First-principles data

CdCuOS [P4/nmm, no. 129] / MACE-MPA-0 (machine-learned potential) / Hill-averaged shear modulus GH 21.22 GPa / Young's modulus (Voigt–Reuss–Hill average) 56.12 GPa / C11 171.0 GPa / C12 84.33 GPa / C13 19.96 GPa / C33 38.03 GPa
zirconium titanium germanide (ZrTiGe) [P-62m, no. 189] / MACE-MPA-0 (machine-learned potential) / Hill-averaged shear modulus GH 78.75 GPa / Young's modulus (Voigt–Reuss–Hill average) 199.1 GPa / C11 241.9 GPa / C12 96.67 GPa / C13 100.5 GPa / C33 192.9 GPa
Na4AuI2Cl [P2/m] / MACE-MPA-0+D3(BJ) (machine-learned potential) / Hill-averaged shear modulus GH 10.25 GPa / Young's modulus (Voigt–Reuss–Hill average) 26.26 GPa / Poisson's ratio (Hill) 0.281 / polycrystalline longitudinal sound velocity 2.807 km s⁻¹ / transverse elastic wave velocity in the polycrystal 1.550 km s⁻¹ / θD from the mean sound velocity 169.1 K
Cs2PbSe2O8 [R-3m, no. 166] / MACE-MPA-0 (machine-learned potential) / Hill-averaged shear modulus GH 5.61 GPa / Young's modulus (Voigt–Reuss–Hill average) 15.31 GPa / C11 42.72 GPa / C12 26.19 GPa / C13 8.92 GPa / C33 18.89 GPa
beryllium telluride (BeTe) [P4_2/mnm, no. 136] / LDA / Hill-averaged shear modulus GH 22.22 GPa / Young's modulus (Voigt–Reuss–Hill average) 59.19 GPa / energy relative to zinc blende 78.98 meV per atom / Poisson's ratio (Hill) 0.332 / polycrystalline longitudinal sound velocity 4.191 km s⁻¹
Hg4Se3Te [R3m] / PET-OMat-S (machine-learned potential) / Hill-averaged shear modulus GH 14.02 GPa / Young's modulus (Voigt–Reuss–Hill average) 37.48 GPa / C11 61.98 GPa / C12 28.07 GPa / C13 24.28 GPa / C33 66.36 GPa
K-Sr-Mg compound KSrMg4 [F-43m, no. 216] / r²SCAN / Hill-averaged shear modulus GH 13.41 GPa / Young's modulus (Voigt–Reuss–Hill average) 33.59 GPa / C11 37.52 GPa / C12 15.14 GPa / C44 15.13 GPa / Poisson's ratio (Hill) 0.252
BaInSiF [P4/nmm, no. 129] / PET-MAD-S 1.6 (machine-learned potential) / Hill-averaged shear modulus GH 22.22 GPa / Young's modulus (Voigt–Reuss–Hill average) 56.95 GPa / C11 85.15 GPa / C12 29.09 GPa / C13 31.09 GPa / C33 50.20 GPa